Formula & Space group & System & Theory & Remark & Result \\
\hline
Ga2RhMg3Ho3 & P-62m & element: H & r2SCAN & 4f levels left out & mean binding energy of hydrogen atoms occupying interstitial voids 0.64 eV atom⁻¹; relative volume change on filling with hydrogen 1.8 %; energy of the H-filled structure relative to competing phases 53 meV atom⁻¹; magnitude of ΔV per incorporated H atom 1.2 Å3; mean binding energy of the H atoms taken up on filling 0.64 eV \\
LiMgCu & I4mm & element: H & r2SCAN & - & mean binding energy of hydrogen atoms occupying interstitial voids 0.45 eV atom⁻¹; relative volume change on filling with hydrogen 7.1 %; number of H atoms inserted per formula unit 1; energy of the H-filled structure relative to competing phases 175 meV atom⁻¹; magnitude of ΔV per incorporated H atom 3.3 Å3 \\
LuPdIn & P-62m & element: H & r2SCAN & - & mean binding energy of hydrogen atoms occupying interstitial voids 0.39 eV atom⁻¹; relative volume change on filling with hydrogen 2.4 %; number of H atoms inserted per formula unit 0.67; energy of the H-filled structure relative to competing phases 14 meV atom⁻¹; magnitude of ΔV per incorporated H atom 2.2 Å3 \\
AcRhN & P4/mmm & element: H & r2SCAN & - & mean binding energy of hydrogen atoms occupying interstitial voids 0.32 eV atom⁻¹; relative volume change on filling with hydrogen 2.2 %; number of H atoms inserted per formula unit 2; energy of the H-filled structure relative to competing phases -59 meV atom⁻¹; volume expansion per absorbed hydrogen atom 0.7 Å3 \\
CdPd2Sm2 & P4/mbm & - & r2SCAN & 4f levels left out & mean binding energy of hydrogen atoms occupying interstitial voids 0.32 eV atom⁻¹; relative volume change on filling with hydrogen 5.1 %; number of H atoms inserted per formula unit 2; energy of the H-filled structure relative to competing phases 88 meV atom⁻¹; mean binding energy of the H atoms taken up on filling 0.32 eV \\
ScMgNi4 & F-43m & element: H & r2SCAN & - & mean binding energy of hydrogen atoms occupying interstitial voids 0.09 eV atom⁻¹; relative volume change on filling with hydrogen 25.8 %; number of H atoms inserted per formula unit 6; energy of the H-filled structure relative to competing phases 52 meV atom⁻¹; volume expansion per absorbed hydrogen atom 3.4 Å3 \\
GdScSb & P4/nmm & element: H & r2SCAN & - & mean binding energy of hydrogen atoms occupying interstitial voids 0.84 eV atom⁻¹; relative volume change on filling with hydrogen -0.1 %; number of H atoms inserted per formula unit 0.5; energy of the H-filled structure relative to competing phases 19 meV atom⁻¹; volume expansion per absorbed hydrogen atom -0.1 Å3 \\
CsCl-type PdLu & - & element: H & r2SCAN & - & mean binding energy of hydrogen atoms occupying interstitial voids 0.21 eV atom⁻¹; relative volume change on filling with hydrogen 23.0 %; number of H atoms inserted per formula unit 3; energy of the H-filled structure relative to competing phases 108 meV atom⁻¹; volume expansion per absorbed hydrogen atom 3.1 Å3 \\
Ca2Ni3Cu & R-3m & element: H & r2SCAN & - & mean binding energy of hydrogen atoms occupying interstitial voids 0.51 eV atom⁻¹; relative volume change on filling with hydrogen 13.4 %; number of H atoms inserted per formula unit 3; energy of the H-filled structure relative to competing phases 122 meV atom⁻¹; volume expansion per absorbed hydrogen atom 4.1 Å3 \\
MnHf & Pm-3m & element: H & r2SCAN & - & mean binding energy of hydrogen atoms occupying interstitial voids 0.69 eV atom⁻¹; relative volume change on filling with hydrogen 4.0 %; number of H atoms inserted per formula unit 1; energy of the H-filled structure relative to competing phases 133 meV atom⁻¹; magnitude of ΔV per incorporated H atom 1.4 Å3 \\
InGd2Ge2 & P4/mbm & element: H & r2SCAN & - & mean binding energy of hydrogen atoms occupying interstitial voids -0.07 eV atom⁻¹; relative volume change on filling with hydrogen 7.2 %; number of H atoms inserted per formula unit 2; energy of the H-filled structure relative to competing phases 102 meV atom⁻¹; magnitude of ΔV per incorporated H atom 4.2 Å3 \\
Ca2Pt2In & Immm & element: H & r2SCAN & - & mean binding energy of hydrogen atoms occupying interstitial voids 0.39 eV atom⁻¹; relative volume change on filling with hydrogen 13.3 %; number of H atoms inserted per formula unit 4; energy of the H-filled structure relative to competing phases 12 meV atom⁻¹; volume expansion per absorbed hydrogen atom 3.8 Å3 \\
InZnLu & P-62m & element: H & r2SCAN & - & mean binding energy of hydrogen atoms occupying interstitial voids 0.25 eV atom⁻¹; relative volume change on filling with hydrogen 0.5 %; number of H atoms inserted per formula unit 0.33; energy of the H-filled structure relative to competing phases 43 meV atom⁻¹; magnitude of ΔV per incorporated H atom 0.9 Å3 \\
Gd2MgGe2 & P4/mbm & element: H & r2SCAN & - & mean binding energy of hydrogen atoms occupying interstitial voids 0.50 eV atom⁻¹; relative volume change on filling with hydrogen -1.2 %; number of H atoms inserted per formula unit 0.5; energy of the H-filled structure relative to competing phases -15 meV atom⁻¹; magnitude of ΔV per incorporated H atom 2.7 Å3 \\
InCu2Lu2 & P4/mbm & - & r2SCAN & - & mean binding energy of hydrogen atoms occupying interstitial voids 0.60 eV atom⁻¹; relative volume change on filling with hydrogen 2.7 %; number of H atoms inserted per formula unit 2; energy of the H-filled structure relative to competing phases 70 meV atom⁻¹; mean binding energy of the H atoms taken up on filling 0.60 eV \\